Computed values

tetragonal InCu₅Ge (space group P4/mmm, tetragonal); PBEsol; formation energy 0.07 eV per atom
monoclinic Sb₄O₄SeS (space group Pm, monoclinic); r²SCAN+D4; cell volume per atom 22.4 A^3/atom
LaYGa2Al2 (space group P-3m1); HSEsol; electronic DOS in a window of about ±0.2 eV centered on the Fermi energy 0.446 states/eV per atom
tetragonal PtRh₂Ru (space group I4̄m2, tetragonal), under uniaxial strain of +1.5% in the [001] direction; r²SCAN+rVV10; computed VBM–CBM gap 0.00 eV